First-principles data

triclinic FeCuBr2I2 (P1), +2% biaxial strain parallel to (010), zero out-of-plane strain | HSE06 | reciprocal of the direction-averaged inverse hole effective mass 2.569 m₀ | largest on-site spin moment 3.934 Bohr magnetons | strain energy 1.385 meV atom⁻¹ | ⟨σ∥⟩ (tension positive) 0.278 GPa
In4Al3P6Sb (R3m) | PET-OMAD-S (machine-learned potential) (remark: without LO-TO splitting) | maximum zone-center phonon frequency (no LO-TO splitting) 438 cm⁻¹
tetragonal lanthanum platinum gallium nitride LaPtGaN (P4/nmm), uniaxially strained by +2.4% along [100] | PBEsol | volume per atom 17.3 Å³ per atom
Cs2NaAsF6 (Fm-3m) | PET-MAD-S 1.6 (machine-learned potential) | polycrystalline longitudinal elastic wave velocity vl 3.845 km s⁻¹ | aggregate shear-wave velocity VS 2.135 km s⁻¹ | elastic-constant Debye temperature TD 273.2 K
trigonal VTi2SSe5 (P3m1) | r2SCAN+D3(BJ) | magnetic moment per atom 0.12 μB/atom
tetragonal SnPb4Se3Te2 (I4mm), (001) biaxial strain, ε = +2% | HSE06 | calculated band gap 0.76 eV
MnGa2PO8 (Cmmm) | r2SCAN | volume per atom 9.1 Å³ per atom
monoclinic BiCaS2Br (C2/m) | r2SCAN | electron effective mass 0.41 m₀